When Sc substituting for Zr (site 1 of 2) in HfZr3O8 (Amm2) (1 in 6) is calculated with GGA-PBE, the unit-cell parameter a is 3.631 Å, the unit-cell edge length b is 7.262 Å, the c is 10.44 Å, the mean distance between the dopant and its 4 nearest neighbours is 2.099 Å and the ΔV$_{atom}$/V$_{atom}$ is -0.108 %. We ran GGA-PBEsol on fluorine substituting for oxygen (site 2 of 6) in Mg1 O6 Zn5 (P3m1, No. 156) (sublattice concentration 1/18) and found that its unit-cell parameter a is 3.258 Å, its c is 15.70 Å, its mean distance between the dopant and its 4 nearest neighbours is 2.173 Å and its ΔV$_{atom}$/V$_{atom}$ is 1.726 %. We ran r²SCAN on I substituting for S (site 2 of 3) in Cd4Zn2S3Se3 (P3m1) (1 in 9) and found that its unit-cell parameter a is 4.168 Å, its c is 20.70 Å, its mean distance between the dopant and its 4 nearest neighbours is 3.016 Å and its ΔV$_{atom}$/V$_{atom}$ is 3.430 %. When sulphotsumoite (Bi$_3$Te$_2$S) is calculated with PBE+D3(BJ), the unit-cell parameter a is 4.323 Å and the c is 23.06 Å. In the lab, it shows a = 4.316, c = 23.43 Å (sulphotsumoite). When S8 Sn3 V1 (P-3m1, No. 164) is calculated with PBE+D3(BJ), the unit-cell parameter a is 7.242 Å, the c is 5.515 Å, the density is 4.399 g/cc and the avg. interlayer spacing is 5.515 Å. When a (010) surface slab of Co1 Fe2 (~8 Å thick ({110} of the parent cubic lattice)) is calculated with GGA-PBEsol, the unit-cell parameter a is 2.788 Å, the unit-cell edge length b is 11.89 Å, the average nearest-neighbor distance is 2.389 Å and the thickness between the outermost atoms is 5.981 Å. When iron substituting for titanium in Ba2 O6 Ti1 Zr1 (Fm-3m, No. 225) (sublattice concentration 1/4) is calculated with GGA-PBEsol, the unit-cell parameter a is 8.149 Å, the mean distance between the dopant and its 6 nearest neighbours is 1.971 Å and the ΔV$_{atom}$/V$_{atom}$ is -0.605 %. We ran GGA-PBE on mercury substituting for aluminum (next to 3 As and 1 P) in Al2 As1 P1 (P3m1, No. 156) (sublattice concentration 1/18) and found that its unit-cell parameter a is 3.968 Å, its c is 6.587 Å, its mean distance between the dopant and its 4 nearest neighbours is 2.606 Å and its ΔV$_{atom}$/V$_{atom}$ is 1.063 %. We ran GGA-PBE on As2 Ga1 In2 P1 (Imm2, No. 44) and found that its unit-cell parameter a is 4.184 Å, its unit-cell edge length b is 4.219 Å and its c is 18.07 Å. When sulfur substituting for antimony (site 2 of 4) in Ga1 In3 Sb4 (Cm, No. 8) (dopant: S, 25%) is calculated with GGA-PBE, the unit-cell parameter a is 14.81 Å, the unit-cell edge length b is 4.678 Å, the c is 7.843 Å, the mean distance between the dopant and its 4 nearest neighbours is 2.653 Å and the ΔV$_{atom}$/V$_{atom}$ is -4.228 %. When Pb1 Se1 Sn1 Te1 (R3m, No. 160) is calculated with GGA-PBEsol, the unit-cell parameter a is 4.371 Å, the c is 21.41 Å, the density is 7.488 g/cc, the average nearest-neighbor distance is 3.041 Å and the closest atom–atom distance is 2.974 Å. When Cd1 O3 Sn1 (R32, No. 155) is calculated with GGA-PBEsol, the unit-cell parameter a is 5.581 Å and the c is 14.41 Å. When K4PtNiH4 (P4/mmm) is calculated with GGA-PBEsol, the unit-cell parameter a is 4.024 Å and the c is 11.98 Å. We ran GGA-PBEsol on C2 Hf3 N5 Zr4 (I4mm, No. 107) and found that its unit-cell parameter a is 3.223 Å and its c is 31.99 Å. When Ca2 Hf1 S6 Zr1 (R3, No. 146) is calculated with GGA-PBE, the unit-cell parameter a is 6.797 Å and the c is 17.94 Å. We ran GGA-PBEsol on C5 Hf1 Ta4 (C2/m, No. 12) and found that its unit-cell parameter a is 10.49 Å, its unit-cell edge length b is 3.161 Å, its c is 7.747 Å, its density is 14.30 g/cc, its average nearest-neighbor distance is 2.221 Å and its β (conventional cell) is 119.5 deg.